Computed values

rev-vdW-DF2//r2SCAN+rVV10 run on (110) surface of silicon with every outermost atom terminated by a single hydrogen atom, etch step (*Si)(*SiH)2Si(NH2) + HF(g) → (*Si)(*SiH)SiF(NH2) + *SiH2 (HF breaking the Si-Si chain bond), A_cell = 1.25 nm² (remark: r2SCAN+rVV10 missed its lab check on barriers) finished: Ea (from the adsorbed state) = 1.93 eV, transition-state energy relative to the separated reactants = 1.41 eV, backward barrier = 1.42 eV
r2SCAN on HSE06 geometries run on BN (space group F-43m), Cr on B's site, charge +1, spin 1, about Td symmetry, nucleus: B with 4 N at 1.56 to 1.57 Å, 4.43 Å from the atom with the most spin, mean of 12 alike finished: e²qQ/h for ¹¹B = 0.17 MHz, integrated spin magnetization in the atom's Voronoi volume = 0.000 electrons
r2SCAN with a full core hole run on amorphous In-Ga-Zn oxide (In:Ga:Zn = 1:3:6), O atom (neighbours Ga at 1.82 Å (which has 4 O), Ga at 1.95 Å (5 O), In at 2.12 Å (6 O)), defect-free, quenched sample 6, 1 eV broadening, energy scale calibrated to ZnO's measured peak (remark: not checked against measurements; a learned potential made the glass) finished: oxygen K-edge photoabsorption cross section at peak 1 of 3 = 1.03 Mb, X-ray absorption cross-section σ at the 2nd of 3 O K-edge peaks = 0.87 Mb, O K-edge absorption cross section at the 3rd of 3 peaks = 0.43 Mb
binary-encounter-Bethe (BEB) theory on G0W0 levels//ωB97X-D3(BJ) run on gaseous W(CO)(PH3), name: carbonyl(phosphine)tungsten (remark: not checked against measurements) finished: total electron impact ionisation cross-section at 8 eV = 0.840 Å², total electron impact ionisation cross-section at 10 eV = 2.50 Å², total electron impact ionisation cross-section at 12 eV = 3.94 Å², total electron impact ionisation cross-section at 15 eV = 6.22 Å², total electron impact ionisation cross-section at 20 eV = 9.86 Å², total electron impact ionisation cross-section at 30 eV = 14.2 Å²